Calculated properties

- hydroxyl-covered wurtzite-type ZnO(0001) bearing 5.6 bridge-bonded OH groups per square nanometer, surface O atom (bonded to H and Zn, and to Ga of the adsorbate; 0.6 Å above the adsorbate-free surface's top heavy atom) beside the adsorbed product of the step O-H* + GaCl3 → O-GaCl2* + HCl, adsorbate coverage of 0.92 per nm²: r2SCAN ΔSCF on r2SCAN+rVV10 geometries (remark: its lab check passed, but had no case like this; the slab has an unscreened polarization field; the product may have lower forms) final-state (screening) contribution to the O 1s binding energy shift from the substrate line 1.26 eV